Simulation summary

Calculations on an O atom (of a hydroxyl; neighbours In at 2.09 Å (which has 5 O), In at 2.15 Å (6 O); H at 0.977 Å; 0.98 Å from the defect) at an O vacancy holding two H (charge +2; as one H on metal and a hydroxyl; the missing O was bonded to 1 In and 2 Ga; nearest metals Ga at 1.8 Å, In at 2.1 Å, Ga at 2.2 Å, In at 3.3 Å and Ga at 3.6 Å) in a-InGaO (In:Ga = 1:2) with r2SCAN ΔSCF (remark: a learned potential made the glass; the structure isn't a minimum in HSE06; without the cell's charged background, about 0.2 eV higher per unit of positive charge) yield a core-level O 1s binding-energy shift (relative to its element's mean in the defect-free film) of 0.69 eV.
Calculations on an In atom (with a share of the trapped electrons; neighbours O at 2.11, 2.14, 2.26 and 2.35 Å; H at 2.25 Å; nearest metal In at 2.90 Å; 1.99 Å from the defect) at an O vacancy holding one H (charge -1; as H on metal; the missing O was bonded to 4 In; nearest metals In at 1.8 Å, In at 2.0 Å, In at 2.6 Å, In at 2.8 Å and In at 3.4 Å) in amorphous In-Ga-Zn oxide (In:Ga:Zn = 4:1:1) with HSE06 ΔSCF on r2SCAN geometries (remark: not checked against measurements; a learned potential made the glass; it may ionize in a larger cell; metals trap two of the electrons, and in HSE06 such forms are almost never as stable as charge +1; without the cell's charged background, about 0.2 eV higher per unit of positive charge) yield a core-level In 3d binding-energy shift (relative to its element's mean in the defect-free film) of -0.47 eV.
Calculations on the gas-phase ion-pair formation e⁻ + EtPO3H2 → CH2P(O)(OH)2⁻ + CH3⁺ + e⁻ (parent molecule: ethylphosphonic acid) with ωB97M-V//ωB97X-D3(BJ) (remark: not checked against measurements) yield a thermochemical threshold energy at 0 K of 11.73 eV.
Calculations on an In atom (bonded to 5 O at 2.11 to 2.21 Å) in amorphous oxide with a metal composition of In:Ga:Zn = 3:1:2 (no defects, quench #5) with r2SCAN with semicore states (remark: such values missed their lab check, which had only other elements; a learned potential made the glass) yield a quadrupole coupling C_Q of ¹¹⁵In of 172 MHz.
Calculations on a suspended 0.62 nm diameter [100]-oriented nanowire of cubic Mo (molybdenum) (Im-3m) (periodic cell of 6 atoms, current parallel to the wire, at 300 K) with PBEsol on rescaled r2SCAN geometries (remark: not checked against measurements; very sensitive to the Fermi level) yield a ballistic conductance of 3.88 G₀, a ballistic conductance per cross-sectional area of 1.02 ×10¹⁵ S/m², a ratio to the bulk's ballistic conductance per area of 0.780 and a ratio to the bulk's conductivity (at the same constant relaxation time) of 0.440.
Calculations on the second transition state in the aqueous cleavage of the Si-N bond of SiF3-N(SiH3)2 (a cluster model of silicon nitride) by HF2⁻ with NH4⁺ (3 further explicit waters, etchant at 1 mol/L, its parts already together, associative path; at this point: Si-F forms and H transfer) with B3LYP-D4/C-PCM yield a Si-N distance (bond to the leaving group) of 1.756 Å, a magnitude of the imaginary frequency of 88 cm-1, a Si-F distance (forming bond) of 2.402 Å and an angle between the forming bond and the bond to the leaving group of 179 degrees.
With LAK + Boltzmann transport with a constant mean free path, we obtain for cubic Sc<sub>2</sub>Ni (Fd-3m) (crystal structure from r2SCAN) (remark: not checked against measurements) a transverse orbital magnetoresistance Δρ/ρ (averaged over three axes, with field times mean free path at 100 T nm) of 1.9 %, a transverse orbital magnetoresistance Δρ/ρ (averaged over three axes, with field times mean free path at 1000 T nm) of 46 %, a longitudinal orbital magnetoresistance Δρ/ρ (averaged over three axes, with field times mean free path at 100 T nm) of 0.98 % and a longitudinal orbital magnetoresistance Δρ/ρ (averaged over three axes, with field times mean free path at 1000 T nm) of 18 %.
Calculations on decomposition of adsorbed CH<sub>3</sub>CO to adsorbed CH<sub>3</sub> and adsorbed CO on the Co(0001) surface with rev-vdW-DF2 (remark: this method missed its lab check) yield an activation barrier from the adsorbed reactant of 0.86 eV.
With RPBE//rev-vdW-DF2, we obtain for orthorhombic V<sub>2</sub>B<sub>3</sub> (Cmcm) (remark: not checked against measurements) an energy of formation of -0.79 eV per atom. In the lab, it shows a formation enthalpy of -345.18 kJ/mol (298 K).
Calculations on the reaction Ir(EtCp)(cod)* + O* → Ir(cyclo[C(CHCH3)CHCHCHCH])(cod)* + OH* on Ir(111) precovered with 5.0 O per nm² (1.61 nm² cell, cod: 1,5-cyclooctadiene) with rev-vdW-DF2 yield a C-H distance in the transition state (breaking bond) of 1.40 Å, a H-O distance in the transition state (forming bond) of 1.18 Å, a magnitude of the transition state's imaginary frequency (rigid slab) of 1094 cm-1, a net Bader charge on the adsorbate in the transition state of 0.01 e and a zero-point correction to the forward barrier of -0.22 eV.
With HSE06, we obtain for an As dangling bond (backed by one As, one Ga and one In) with added F near the interface of Al2O3 on As-terminated In0.5Ga0.5As(001) (interface 2: In<sub>0.5</sub>Ga<sub>0.5</sub>As(001)/Al<sub>2</sub>O<sub>3</sub>, lower In<sub>0.5</sub>Ga<sub>0.5</sub>As face, As termination, 1.3 Å into In<sub>0.5</sub>Ga<sub>0.5</sub>As) (remark: one site in one model) a net spin moment (charge state 0) of 0.00 μB, a length of the F atom's shortest bond, to As (charge state 0) of 1.797 Å and an intrinsic atomic orbital (IAO) charge of the F atom (charge state 0) of -0.49 e.
With ωB97X-D3(BJ), we obtain for gaseous RhCp(PMe3) (name: (cyclopentadienyl)(trimethylphosphine)rhodium) (remark: a ground state's spin is unsure) a Hirshfeld charge on the Rh atom of 0.09 e, a Hirshfeld charge on the cyclopentadienyl ligand of -0.24 e, a Hirshfeld charge on the trimethylphosphine ligand of 0.15 e, a Hirshfeld spin population on the Rh atom of 1.54, a Hirshfeld spin population on the cyclopentadienyl ligand of 0.35 and a Hirshfeld spin population on the trimethylphosphine ligand of 0.11.